When P_Ga⁰ (4-fold site) in Ga2Al4N3P3 (space group Cm) (supercell of 24 atoms) is calculated with GGA-PBEsol, the calculated gap between filled and empty levels is 0.091 eV.

When Pb_Sc in CsScS2 (space group R-3m) (on 1 of 7 sublattice sites) is calculated with WC, the net spin moment of the cell is 0.981 μB and the largest spin moment on one atom is 0.132 μB.

We ran r²SCAN on VRe2O8 (space group P-3m1) (remark: doubtful: it includes the strain energy of another functional's geometry) and found that its formation energy is -1.86 eV/atom.

We ran PBEsol+D3(BJ) on CdHg2C3N6 (space group C2/m) (remark: doubtful: it includes the strain energy of another functional's geometry) and found that its energy of mixing from CdCN2 and HgCN2 in the R-3m structure is -0.177 meV/atom.

We ran r2SCAN+SOC on Lu substituting for Nb in β-Nb2C (space group P-31m) (1 in 18) and found that its density of states within about 0.4 eV of the Fermi level is 0.514 states/eV per atom.

When the (001) surface of Sr3SiO (space group Pnma) (14.1 Å film) is calculated with GGA-PBEsol, the electron affinity is 1.66 eV.

When v_Te⁰ in Y3AsTe2 (space group P-3m1) (54-atom supercell, referenced to the pure elements) is calculated with HSE (remark: doubtful: it includes the strain energy of another functional's geometry), the formation energy is 3.65 eV.

When the (100) surface plane of LaFeSi3 (space group I4mm) (8.3-Å-thick slab) is calculated with r2SCAN+rVV10 (remark: doubtful: the cells may be in different spin or electronic states, so their differences needn't come from the stated change), the work function is 3.95 eV.

We ran DFT-LDA on SrMgAu2Ge2 (space group C2/m) (remark: doubtful) and found that its density of states within about 0.4 eV of the Fermi level is 0.377 states/eV per atom.

When the (010) surface plane of CuHgInTe3 (space group Cm) (11.1-Å-thick slab) is calculated with HISS, the calculated band gap is 1.61 eV.

When IrPt8 (space group I4/mmm) is calculated with r²SCAN, the density of states within about 0.2 eV of the Fermi level is 1.718 states/eV per atom.

We ran GLLB-SC on Cu2CdSiS4 (space group Pmn21) and found that its calculated widest gap near the Fermi level is 2.619 eV and its calculated gap between filled and empty levels is 2.619 eV. In the lab, it shows a band gap of 2.45 eV (orthorhombic).

We ran GGA-PBEsol on the (001) surface plane of Hf5C4N (space group I4/m) (4.6-Å-thick slab) and found that its density of states within about 0.2 eV of the Fermi level is 0.296 states/eV per atom.

When Li substituting for Sn in 2H-SnS2 (space group P-3m1) (1 in 9) is calculated with optB88-vdW (remark: doubtful: it includes the strain energy of another functional's geometry), the substitution energy is 1.86 eV.

When the (010) surface plane of MgZrNi2 (space group Amm2) (6.7-Å-thick slab) is calculated with r²SCAN, the surface energy is 1.72 J/m2.

When Ga_B in Ca3IrNi6B2 (space group C2/m) (on 1 of 6 sublattice sites) is calculated with PET-MAD-S 1.6 (machine-learned potential), the substitution energy is 1.28 eV.

We ran PET-MAD-S 1.6 (machine-learned potential) on Zr6PdTe2 (space group P-62m) and found that its volume is 21.8 Å³/atom.

We ran r²SCAN on the (11-20) surface plane of NaBeP (space group P-6m2) (20.1-Å-thick slab) and found that its electron affinity is 3.29 eV.

When the (100) surface plane of Pt2Pd2Ni5 (space group C2/m) (15.6-Å-thick slab) is calculated with N12 (remark: doubtful: it includes the strain energy of another functional's geometry), the surface energy is 2.11 J/m2.

When the (110) surface of K2MnHgCl6 (space group P-1) (3.6 Å film) is calculated with r²SCAN (remark: not the ground state), the electron affinity is 3.46 eV.

When PtZn3 (space group Pmmn) is calculated with HSE, the calculated band gap is 0.00 eV.

We ran mBEEF on the (100) surface plane of K2CdSnS4 (space group C2) (10.6-Å-thick slab) and found that its ionization potential is 6.11 eV.

When the (010) surface of Nb2Te3 (space group P21/m) (8.9 Å film) is calculated with HISS, the calculated band gap is 0.00 eV.

When the (001) surface plane of VPt3 (space group P21/m) (8.9-Å-thick slab) is calculated with r2SCAN+rVV10 (remark: doubtful), the surface energy is 2.24 J/m2.

We ran SevenNet-l3i5 (machine-learned potential) on Cu_i⁰ in NaMgCuF6 (space group P312) (27-atom supercell, referenced to the pure elements) and found that its formation energy is -2.20 eV.

When the (100) surface plane of In4PAs2Sb (space group I-42m) (9.2-Å-thick slab) is calculated with HSE (remark: doubtful: it includes the strain energy of another functional's geometry), the surface energy is 0.98 J/m2.

When Y3GeC (space group Cmcm) is calculated with HSE, the density of states within about 0.4 eV of the Fermi level is 0.541 states/eV per atom.

When the (110) surface of LiSb3O4Cl2 (space group Amm2) (7.5 Å film) is calculated with PBEsol+D3, the ionization potential is 5.97 eV.

We ran DFT-LDA on the (100) surface plane of Ni7GaAs2 (space group I4/mmm) (5.4-Å-thick slab) (remark: doubtful: the cells may differ in a second way, such as a distortion that only some of them made, so their differences needn't come from the stated change) and found that its work function is 4.69 eV.

We ran HSE06+D3 on I_Br⁰ in AlBrI2 (space group Cm) (supercell of 36 atoms) and found that its calculated widest gap near the Fermi level is 3.325 eV and its calculated gap between filled and empty levels is 3.325 eV.

When a neutral Ti-on-Ga antisite in Ti5InGa2 (space group I4/mcm) (32-atom cell) is calculated with HSE, the density of states within about 0.4 eV of the Fermi level is 0.749 states/eV per atom.

We ran rigid-ion Morse (force field) on ZnSi2O5 (space group Cmcm) (remark: doubtful: it relaxed to a cell whose proportions differ from the given one's by over 8%) and found that its volume is 10.0 Å³/atom.